Calculated properties

When rhombohedral SnPdF6 (R-3m) is calculated with LDA, the volume is 12.1 Å³/atom.

When tetragonal AlCoGe (P4/nmm) (-1% biaxial strain in the (110) plane) is calculated with r2SCAN, the volume is 13.9 Å³/atom.

We ran PBEsol on BaSrO4 (Pmmm) (1 + 1 superlattice) and found that its volume is 16.5 Å³/atom.

When Ag2ZnSiS2Se2 (C2) is calculated with r2SCAN, the volume is 22.3 Å³/atom.

When Li2YScSeS3 (Pm) is calculated with r2SCAN, the formation energy per atom is -2.04 eV per atom.

When Ti5HfCN5 (P3m1) is calculated with GFN1-xTB (tight binding), the volume is 9.5 Å³/atom.

When orthorhombic Au2SbTe (Amm2) is calculated with HSE06, the density of states within about 0.2 eV of the Fermi energy is 0.325 states/eV per atom and the mean Fermi velocity ⟨v_F⟩ is 8.911 10⁵ m/s.

We ran HISS on Pt3Cu2 (R-3m) (at 8 GPa) and found that its density of states within about 0.2 eV of the Fermi energy is 0.397 states/eV per atom.

When rhombohedral ordered HgSe0.8Te0.2 (R-3m) is calculated with HISS, the calculated bandgap energy is 0.00 eV.

When trigonal Al2GaAs2Sb (P3m1) is calculated with r2SCAN, the lowest optical phonon frequency at Γ (imaginary shown as negative) is 53.11 1/cm, the average κ_L at 300 K is 29.59 W/(m·K), the lattice contribution to the thermal conductivity normal to the c axis at 300 K is 32.51 W/(m·K), the c-axis phonon thermal conductivity κ_ph at T = 300 K is 23.75 W/(m·K) and the lattice thermal conductivity (κ_xx + κ_yy + κ_zz)/3 at 300 K with one isotope per element is 30.15 W/(m·K).

When tetragonal RhZrTi2 (P4/mmm) is calculated with PBEsol (remark: without LO-TO splitting), the highest optical phonon frequency at Γ is 251 1/cm.

When tetragonal CoSc4 (I4/m) is calculated with r²SCAN+rVV10 (remark: doubtful: it includes the strain energy of another functional's geometry), the formation energy per atom is -0.09 eV per atom.